* SnSi4 in Imma: mTASK density of states N(E) averaged over approximately EF ± 0.2 eV 0.051 states/eV per atom
* TaNbInC in P-6m2: PBEsol density of states N(E) averaged over approximately EF ± 0.2 eV 0.414 states/eV per atom, modulus of rigidity (Hill average) 109.7 GPa, Young's modulus (Voigt–Reuss–Hill average) 273.4 GPa, second-order elastic constant C11 322.8 GPa, second-order elastic constant C12 88.25 GPa, second-order elastic constant C13 124.3 GPa
* MoWV4 in F-43m: OFR2 density of states N(E) averaged over approximately EF ± 0.2 eV 0.554 states/eV per atom
* ScZr3N4 in Pm-3m: AM05 density of states N(E) averaged over approximately EF ± 0.2 eV 0.287 states/eV per atom
* VTi3C4 in I4/mmm: r2SCAN+SOC density of states N(E) averaged over approximately EF ± 0.2 eV 0.300 states/eV per atom
* Mo3Sn in Pm-3n, lattice fixed to that of Mo3Al: PBEsol density of states N(E) averaged over approximately EF ± 0.2 eV 0.546 states/eV per atom
* GaAl3N2As2 in P3m1: vdW-DF-cx density of states N(E) averaged over approximately EF ± 0.2 eV 0.080 states/eV per atom
* delta-AuSn, +0.5% [11-20] uniaxial strain: LAK density of states N(E) averaged over approximately EF ± 0.2 eV 0.307 states/eV per atom, average band velocity magnitude at EF 11.80 10⁵ m/s
* PtCo2 in Cmcm: r2SCAN+rVV10 density of states N(E) averaged over approximately EF ± 0.2 eV 0.758 states/eV per atom, spin polarization near EF -60.98 %, maximum site-projected spin moment 2.047 μB
* BaLaTi2O5 in P4/mmm: vdW-DF2 density of states N(E) averaged over approximately EF ± 0.2 eV 0.394 states/eV per atom
* Ti3IrPdIn3 in P-6: HSE06 density of states N(E) averaged over approximately EF ± 0.2 eV 0.438 states/eV per atom
* Ta2Ir in I4/mmm: optPBE-vdW density of states N(E) averaged over approximately EF ± 0.2 eV 0.852 states/eV per atom, average band velocity magnitude at EF 5.045 10⁵ m/s